Formula & Space group & Case & experimental value & Method & Remark & Result \\
\hline
ZnSiO3 & R3c & - & - & evGW@r²SCAN & - & calculated E_gap 7.11 eV \\
Ba2PdO4 & Cmmm & - & - & r2SCAN & without LO-TO splitting & top zone-centre optical mode 491 cm-1 \\
coesite (SiO2) & C2/c & - & refractive index 1.59 (coesite, at 589 nm, mean index); SiO2 (amorphous): electronic permittivity 2.25 & PBEsol & - & softest optical mode frequency at q = 0 (negative if unstable) 75.87 cm-1; orientationally averaged electronic relative permittivity ε_r,∞ 2.682; directionally averaged long-wavelength refractive index 1.637 \\
SrCu2O2 & I41/amd & -2% uniaxial strain along [001] & - & optB86b-vdW & - & E_strained − E_unstrained 2.666 meV per atom; uniaxial stress (tension positive) -2.932 GPa \\
Zr3P4 & I-43d & - & - & PET-OMat-S (machine-learned potential) & - & K_0 129 GPa \\
wurtz-kesterite Ag2ZnSiS4 & - & uniaxially strained by -3% along [001], zero transverse strain & - & r2SCAN & - & E_strained − E_unstrained 5.535 meV per atom; uniaxial stress (tension positive) -2.845 GPa \\
HfNb2C3 & P-3m1 & - & - & BEEF-vdW & - & V/N 11.7 Å3/atom \\
Ti2VC2N & C2/m & - & - & HSE03 & - & calculated E_gap 0.00 eV \\
LiMgTeI & P3m1 & - & - & PBEsol & - & elastic tensor component C33 51.43 GPa; elastic tensor component C44 6.24 GPa; polycrystalline Poisson's ratio ν (Hill average) 0.336; longitudinal wave speed c_L in a polycrystal 3.067 km s⁻¹; transverse elastic wave velocity in the polycrystal 1.524 km s⁻¹; Debye temperature from elastic wave velocities 164.3 K \\
KTlI2 & R3m & constrained to the RbTlI2 lattice & - & PBEsol & - & static dielectric constant κ 11.4 \\
BeZnCdTe3 & Cc & - & - & r2SCAN & - & softest optical mode frequency at q = 0 (negative if unstable) 42.18 cm-1 \\
AgAl5 & Pmmm & - & - & HSEsol & - & V/N 16.3 Å3/atom \\
WTaTiC3 & P-6 & - & - & HSE06 & - & V/N 10.8 Å3/atom \\
Tl2H2I3Br & Fmm2 & (001) biaxial strain, ε_∥ = +1%, ε_⊥ = 0 & - & PBEsol & - & calculated E_gap 1.75 eV \\
ordered Sr0.5Ca0.5PbTe0.5S1.5 & Pm & - & - & r²SCAN-L & - & E_form -1.39 eV atom⁻¹ \\
ordered CsK0.5Rb0.5AuP & Pm & - & - & HSE06 & - & length of lattice vector a 6.383 angstrom; b-axis lattice constant 6.567 angstrom; c-axis lattice parameter 6.677 angstrom; density 5.306 g/cm³; average nearest-neighbor distance ⟨d_NN⟩ 2.965 angstrom; conventional-cell β 108.9 deg \\